Calculated properties

(101)-oriented alpha-cristobalite SiO₂ with 4.9 Q3 Si-OH surface sites per nm², gain peak (mostly the B-O stretch of O bonded to B and Si) in the infrared difference spectrum (after less before, reacting groups only, field normal to the surface, 20 cm-1 line width) of the step O-H* + BCl3 → O-BCl2* + HCl, simulation cell of 1.6 nm² by r2SCAN+rVV10 (remark: such values missed their lab check in r2SCAN+rVV10; the product may have lower forms) -> vibrational frequency in the harmonic approximation 1370 cm^-1
bare Ru(0001), band of the skeletal bend at N bonded to two C and two Ru (mixed with the rock of CH3 bonded to N; symmetric Ru-N stretch of N bonded to two C and two Ru; the highest in wavenumber of 3 such; one mode per cell) at the reacting site before the step NMe2* → MeN=CH2* + H* (earlier: NMe2 is adsorbed alone), 1.0 nm² cell by r2SCAN+rVV10 (remark: such values missed their lab check in r2SCAN+rVV10) -> vibrational frequency in the harmonic approximation 516 cm^-1, harmonic wavenumber with deuterium substituted for hydrogen 439 cm^-1
β-Si₃N₄(0001) surface terminated with 6.0 NH₂ and 6.0 NH per nm², band of the antisymmetric Si-N stretch of NH bonded to two Si (one mode per cell) at the reacting site after the step N-H* + SiHCl3 → N-SiHCl2* + HCl, simulation cell of 1.5 nm² by rev-vdW-DF2 (remark: such values missed their lab check in r2SCAN+rVV10; the product may have lower forms) -> vibrational frequency in the harmonic approximation 972 cm^-1
monoclinic HfO₂ (space group P2₁/c), S_O-Ti_Hf pair, charge +4, at a 3-fold site of O, C1 symmetry, local vibrational mode: the highest of 2, mainly a stretch of O-S by r2SCAN (remark: its lab check passed, but had no case like this) -> vibrational frequency in the harmonic approximation 931 cm^-1, harmonic wavenumber ω for the ³⁴S-labeled defect (³⁴S replacing its own ³²S) 923 cm^-1, harmonic wavenumber after ¹⁶O → ¹⁸O isotopic substitution of one oxygen atom 1.56 Å from the defect's sulfur 896 cm^-1